With r2SCAN meta-GGA, we obtain for Sr₃La(CN₂)₂F₅ (Cm, monoclinic) a band gap Eg neglecting spin-orbit coupling (r2SCAN) of 4.28 eV.

With r2SCAN meta-GGA, we obtain for the zinc rhodium plutonium oxide ZnRhPuO₆ (P3̄1c, trigonal) a distance to the convex hull of 107 meV atom⁻¹, a cohesive energy per atom of 4.79 eV per atom, a crystal density of 8.13 g/cc and a heat of formation with spin-orbit effects included of -1.837 eV per atom.

With r2SCAN meta-GGA, we obtain for the Ti-Ru-Zn compound Ti₄RuZn₃ (P4/mmm, tetragonal) a L* value of 78, an a* of 0.00, a colour coordinate b* of 5 and a C* of 5.

With r2SCAN meta-GGA, we obtain for the Fe-Zn-Al compound Fe₅ZnAl₂ (I4/mmm, tetragonal) a Zn magnetic moment of -0.07 μ_B and an Al magnetic moment of -0.11 μ_B.

Calculations on the Mg-Sn compound Mg₂Sn₅ (Pmmn, orthorhombic) with r2SCAN meta-GGA yield an interband ε2 at 0.5 eV of 135, an interband ε2 at 0.75 eV of 101, an interband ε2 at 1 eV of 82, an interband ε2 at 1.25 eV of 64, an interband ε2 at 1.5 eV of 50 and an interband ε2 at 2 eV of 27.

Calculations on the La-V-Fe compound LaV₂Fe₉ (R3̄m, rhombohedral) with r2SCAN meta-GGA yield a La magnetic moment of -0.28 μ_B and a V magnetic moment of -2.45 μ_B.

With r2SCAN+rVV10, we obtain for the cesium rubidium bromide CsRbBr₂ (P4/mmm, tetragonal) a distance to the convex hull of 36 meV atom⁻¹, a cohesive energy per atom of 3.13 eV per atom and a crystal density of 3.57 g/cc.

With r2SCAN meta-GGA, we obtain for the Mg-Ga compound Mg₇Ga₃ (C2/m, monoclinic) a C11 of 72.2 GPa, a C12 of 37.8 GPa, a C13 of 36.2 GPa, a C22 of 86.6 GPa, a C23 of 25.1 GPa and a C33 of 69.8 GPa.

Calculations on the calcium tin sulfide Ca₅Sn₃S₁₁ (P1̄, triclinic) with HSE06 hybrid DFT yield a calculated energy gap of 3.05 eV.

Calculations on the calcium indium bismuth antimonide Ca₂InBiSb (P2₁/m, monoclinic) with r2SCAN+rVV10 yield a cell volume per atom of 30.6 Å³ per atom.

With r2SCAN meta-GGA, we obtain for ZrCoCuIn (F-43m) an average Bader volume of Zr of 14.3 Å³, an average Bader volume of Co of 16.1 Å³, an average Bader volume of Cu of 15.5 Å³ and an average Bader volume of In of 18.6 Å³.

With r2SCAN+rVV10, we obtain for the calcium bismuth telluride Ca₃BiTe (Cmce, orthorhombic) an interstitial electron count per f.u. of 0.39.